DFT results

DD-PBE0 run on BaCaBiF (space group P4/nmm, tetragonal) finished: calculated band gap = 1.80 eV
DFT-PBEsol run on MoPt3 (space group Pmmn, orthorhombic) finished: density of states within about 0.2 eV of the Fermi energy = 0.718 states/eV per atom
DFT-HSE06 run on YPd5Ga (space group P4/mmm, tetragonal) finished: mean atomic volume = 16.9 Å^3/atom
CAM-B3LYP run on hexagonal InGaO3 (space group P63/mmc), -0.8% biaxial strain in the (11-20) plane finished: calculated band gap = 6.41 eV [experiment: unstrained InGaO3 (β-Ga2O3 type, C2/m): band gap 3.3 eV (approximate)]